La2AgSi3 (Fmmm) was studied in r2SCAN, where its PDOS(E_F) of lanthanum 5d orbitals per eV per atom of La equals 0.53, its PDOS(E_F) of lanthanum 4f orbitals per eV per atom of La equals 0.045, its PDOS(E_F) of silver 4d orbitals per eV per atom of Ag equals 0.042 and its PDOS(E_F) of silicon 3p orbitals per eV per atom of Si equals 0.087. Within r2SCAN, La5Ag3 (P63/mcm) is found to have a PDOS(E_F) of lanthanum 5d orbitals per eV per atom of La of 1.34, a PDOS(E_F) of lanthanum 4f orbitals per eV per atom of La of 0.14 and a PDOS(E_F) of silver 4d orbitals per eV per atom of Ag of 0.071. Within r2SCAN, CaMgAu2Al (I-4m2) is found to have a PDOS(E_F) of calcium 3d orbitals per eV per atom of Ca of 0.58, a PDOS(E_F) of gold 5d orbitals per eV per atom of Au of 0.082 and a PDOS(E_F) of aluminum 3p orbitals per eV per atom of Al of 0.68. Sc3RuRh2Ga3 (P-62m) was studied in r2SCAN, where its PDOS(E_F) of scandium 3d orbitals per eV per atom of Sc equals 0.83, its PDOS(E_F) of ruthenium 4d orbitals per eV per atom of Ru equals 0.66, its PDOS(E_F) of rhodium 4d orbitals per eV per atom of Rh equals 0.52, its PDOS(E_F) of gallium 4s orbitals per eV per atom of Ga equals 0.044 and its PDOS(E_F) of gallium 4p orbitals per eV per atom of Ga equals 0.70. Y2SiSe (I41/amd) was studied in r2SCAN, where its PDOS(E_F) of yttrium 4d orbitals per eV per atom of Y equals 0.14, its PDOS(E_F) of silicon 3p orbitals per eV per atom of Si equals 0.19 and its PDOS(E_F) of selenium 4p orbitals per eV per atom of Se equals 0.038. NiRh2Ir (P4mm) was studied in r2SCAN, where its PDOS(E_F) of nickel 3d orbitals per eV per atom of Ni equals 1.04, its PDOS(E_F) of rhodium 4d orbitals per eV per atom of Rh equals 1.02 and its PDOS(E_F) of iridium 5d orbitals per eV per atom of Ir equals 0.84. Within r2SCAN, YPt4Sn12 (Im-3) is found to have a PDOS(E_F) of yttrium 4d orbitals per eV per atom of Y of 0.58, a PDOS(E_F) of platinum 5d orbitals per eV per atom of Pt of 0.12, a PDOS(E_F) of tin 5s orbitals per eV per atom of Sn of 0.056 and a PDOS(E_F) of tin 5p orbitals per eV per atom of Sn of 0.49. Within r²SCAN+rVV10, Ba2SrIn2Bi4 (C2/m) is found to have a PDOS(E_F) of barium 5d orbitals per eV per atom of Ba of 0.12, a PDOS(E_F) of strontium 4d orbitals per eV per atom of Sr of 0.094, a PDOS(E_F) of indium 5s orbitals per eV per atom of In of 0.14, a PDOS(E_F) of indium 5p orbitals per eV per atom of In of 0.11, a PDOS(E_F) of bismuth 6s orbitals per eV per atom of Bi of 0.020 and a PDOS(E_F) of bismuth 6p orbitals per eV per atom of Bi of 0.19. Within r2SCAN, La2Cu3Ga5 (P-4m2) is found to have a PDOS(E_F) of lanthanum 5d orbitals per eV per atom of La of 0.67, a PDOS(E_F) of lanthanum 4f orbitals per eV per atom of La of 0.097, a PDOS(E_F) of copper 3d orbitals per eV per atom of Cu of 0.10, a PDOS(E_F) of gallium 4s orbitals per eV per atom of Ga of 0.057 and a PDOS(E_F) of gallium 4p orbitals per eV per atom of Ga of 0.26. BaCoGa2 (Cmcm) was studied in r2SCAN, where its PDOS(E_F) of barium 5d orbitals per eV per atom of Ba equals 0.41, its PDOS(E_F) of cobalt 3d orbitals per eV per atom of Co equals 0.64, its PDOS(E_F) of gallium 4s orbitals per eV per atom of Ga equals 0.021 and its PDOS(E_F) of gallium 4p orbitals per eV per atom of Ga equals 0.31. Within r2SCAN, ScHf2Zr8 (P-1) is found to have a PDOS(E_F) of scandium 3d orbitals per eV per atom of Sc of 0.70, a PDOS(E_F) of hafnium 5d orbitals per eV per atom of Hf of 0.89 and a PDOS(E_F) of zirconium 4d orbitals per eV per atom of Zr of 1.00. ordered Mg0.5Zn0.5Au7 (P4/mmm) was studied in r2SCAN, where its PDOS(E_F) of gold 5d orbitals per eV per atom of Au equals 0.090 and its PDOS(E_F) of zinc 3d orbitals per eV per atom of Zn equals 0.004.